First-principles data

With optB88-vdW, we obtain for orthorhombic Zr-Nb-Zn compound ZrNbZn2 (Amm2) (remark: doubtful: it includes the strain energy of another functional's geometry) a formation enthalpy of -0.1 eV/atom.

With rev-vdW-DF2, we obtain for a neutral W vacancy in WNi (P4/mmm) (32-atom cell) an electronic DOS in a window of about ±0.4 eV centered on the Fermi energy of 0.861 states/eV per atom.